First-principles data

Within r2SCAN+rVV10, Ba2ThI8 (C2/m) is found to have an absolute value of eQV_zz/h at the thorium nucleus of 1215 MHz and a highest nuclear quadrupole resonance frequency of thorium of 364 MHz.
monoclinic Cu2InRuO6 (C2/c) was studied in r2SCAN+U, where its absolute value of eQV_zz/h at the indium nucleus equals 154 MHz, its highest nuclear quadrupole resonance frequency of indium equals 25.7 MHz, its principal EFG component V_zz at the Ru site equals -6.46 ×10²¹ V/m², its asymmetry parameter of the electric field gradient at Ru equals 0.96, its absolute value of eQV_zz/h at the ruthenium nucleus equals 71.9 MHz and its highest nuclear quadrupole resonance frequency of ruthenium equals 19.1 MHz.